Simulation summary

r²SCAN run on titanium platinum bismuth antimonide Ti3Pt4Bi2Sb2 (I-42m), (001) slab, a half-occupied layer of TiBi2 termination above 2 Pt finished: surface energy σ = 1.5 J m-2
r2SCAN+U run on MnGe2F6 (P21/c), (010) surface, ending in Ge over F, F and F finished: surface energy σ = 0.2 J m-2
r2SCAN+rVV10 run on C11H10Cl2CuIN2S2 (P-1), (100) slab, Cl termination above H finished: surface energy σ = 0.2 J m-2
r²SCAN run on rhombohedral chromium(III) selenide, (10-10) slab, Cr2Se3 termination above Cr2Se3 finished: surface energy σ = 0.9 J m-2
r²SCAN run on Zr3AsN (Cmcm), (001) slab, a half-occupied layer of ZrAs termination above Zr finished: surface energy σ = 2.1 J m-2
r²SCAN run on Ag2Zr(SeO3)2F2 (Cmce), (010) slab, AgO termination above Se finished: surface energy σ = 0.3 J m-2
r²SCAN run on WNi4 (I4/m), (110) surface, ending in Ni over Ni and W finished: surface energy σ = 2.9 J m-2
r2SCAN+rVV10 run on C6H6CdN10O2S (P-1), (010) slab, H termination above a half-occupied layer of H and O finished: surface energy σ = 0.1 J m-2
r²SCAN run on BaZnPF (P4/nmm), (101) slab, P termination above ZnF finished: surface energy σ = 0.6 J m-2
r²SCAN run on Cu2MgSiS4 (Pmn2_1), (120) slab, CuS termination above Mg, S and S finished: surface energy σ = 0.4 J m-2
r²SCAN run on Ga4Al5 intermetallic (Cmmm), (110) slab, GaAl2 termination above Ga finished: surface energy σ = 0.7 J m-2
r2SCAN+rVV10 run on B1 strontium selenide, (210) slab, SrSe termination above SrSe finished: surface energy σ = 0.8 J m-2
r²SCAN run on wadeite-type Rb2TiSi3O9, (10-12) slab, O (out of SiO) termination above O (out of RbO), O, Rb (out of RbO), O, Si, Si (out of SiO) and Rb finished: surface energy σ = 0.9 J m-2
r²SCAN run on Ni3Pt5 (P4/mmm), (104) surface, ending in Ni3Pt5 over Ni3Pt5 finished: surface energy σ = 1.8 J m-2
r²SCAN run on baddeleyite-type scandium oxyfluoride, (100) slab, F termination above Sc finished: surface energy σ = 0.9 J m-2
r²SCAN run on MnCo3Al2 intermetallic (P-3m1), (10-11) slab, a half-occupied layer of Mn2Al termination above 3 Co finished: surface energy σ = 2.8 J m-2